| Formula | Case | Theory | Remark | Result |
|---|---|---|---|---|
| amorphous SiO2 film surface with an areal OH density of 4.1/nm² | dicarbonyl(methylcyclopentadienyl)(nitrosyl)molybdenum adsorbed on a full inhibitor layer of (dimethylamino)trimethylsilane (bound by SiMe3(NMe2) + H* → SiC3H9* + C2H7N; 2.8 per nm²), 1.45 nm² of surface per supercell | transition-state theory on HSE06-D3(BJ)//r²SCAN+rVV10 | not checked against measurements; one patch of a glass that a learned potential made; the slab has a lower form; with estimated vibrations | log10 of the rate constant for non-dissociative desorption in s⁻¹ at 150 °C 11.5; log10 of the rate constant for non-dissociative desorption in s⁻¹ at 250 °C 12.8 |
| TiN(100) (clean surface) | H2 adsorbed on a full inhibitor layer of acetic acid (bound by AcOH → C2H3O2* + ½ H2; 5.6 per nm²), 1.78 nm² of surface per supercell | transition-state theory on optB88-vdW//r²SCAN+rVV10 | r2SCAN+rVV10 missed its lab check on layers' densities and losses | log10 of the rate constant for non-dissociative desorption in s⁻¹ at 450 °C 13.2 |
| clean Cu(111) | (cyclopentadienyl)trimethoxohafnium adsorbed on a full inhibitor layer of acetylacetone (enol) (bound by Hacac → C5H7O2* + ½ H2; 2.7 per nm²), 1.48 nm² of surface per supercell | transition-state theory on optB88-vdW//r²SCAN+rVV10 | not checked against measurements; the inhibitors move aside, over an unknown barrier; with estimated vibrations | log10 of the rate constant for non-dissociative desorption in s⁻¹ at 150 °C 9.9; log10 of the rate constant for non-dissociative desorption in s⁻¹ at 250 °C 11.5; log10 of the rate constant for non-dissociative desorption in s⁻¹ at 350 °C 12.6 |